DFT results

YScPd4Sn2 (R-3m), indium-on-tin substitution, 1/8 substitution by SevenNet-l3i5 (machine-learned potential) => substitution energy E_sub 0.0 eV
TiMoSiGe (Pmm2), bismuth-on-germanium substitution, 1/8 substitution by PBEsol => substitution energy E_sub 1.7 eV
MgMoN2 (P63/mmc), erbium-on-molybdenum substitution, 1/8 substitution by r²SCAN (remark: doubtful) => substitution energy E_sub 2.5 eV
ordered FeGa0.25Al0.75 (Pmmm), osmium-on-iron substitution (next to 8 Al), 1/16 substitution by PBEsol => substitution energy E_sub 0.1 eV